Calculated properties

We ran PET-OMat-S (machine-learned potential) on Na2BrCl (space group P4/mmm, no. 123) and found that its elastic Debye temperature is 247.7 K.
We ran SevenNet-l3i5+D3(BJ) (machine-learned potential) on Te4Se5 (space group P1, no. 1) and found that its elastic Debye temperature is 122.5 K.
We ran PET-MAD-S 1.6 (machine-learned potential) on In5Ag4Sn3 (space group Cm, no. 8) and found that its elastic Debye temperature is 163.2 K.
When Cu2Cr6CN (space group Fm-3m, no. 225) is calculated with MACE-MPA-0 (machine-learned potential), the elastic Debye temperature is 553.9 K.
When ZrHfGeSiO8 (space group I-4, no. 82) is calculated with MACE-MPA-0+D3(BJ) (machine-learned potential), the elastic Debye temperature is 575.1 K.
When ZrCe3O8 (space group Pm-3m, no. 221) is calculated with MACE-MPA-0 (machine-learned potential), the elastic Debye temperature is 437.7 K.
When Na4BrCl3 (space group Pm-3m, no. 221) is calculated with DFT-PBE, the elastic Debye temperature is 270.7 K.
When InLu2GaO6 (space group R3, no. 146) is calculated with MACE-MPA-0+D3(BJ) (machine-learned potential), the elastic Debye temperature is 407.5 K.
When CdNiCoGe (space group P4mm, no. 99) is calculated with DFT-PBEsol, the elastic Debye temperature is 348.1 K.
When Ga3In2As5 (space group C2, no. 5) is calculated with MACE-MPA-0 (machine-learned potential), the elastic Debye temperature is 247.6 K.
When Cd4TeSe3 (space group P-43m, no. 215) is calculated with DFT-PBE, the elastic Debye temperature is 174.2 K.
We ran MACE-MPA-0 (machine-learned potential) on BiYCd2O4Br2 (space group Pm, no. 6) and found that its elastic Debye temperature is 194.5 K.